First-principles data

HSE06 hybrid DFT predicts that Si on C's site near the interface of SiO2 on 4H-SiC(1-100) (5.6 Å into the 4H-SiC from interface 2, at a site bonded to 4 Si) (remark: one site in one model) has a total spin magnetic moment (q = +1) of 1 Bohr magnetons, a minimum bond length at the Si atom (Si–Si bond), charge state +1 of 2.168 Å, an IAO atomic charge of Si for the defect in charge state +1 of -0.11 e and a max. Hirshfeld spin per atom (Si, q = +1) of 0.23 Bohr magnetons.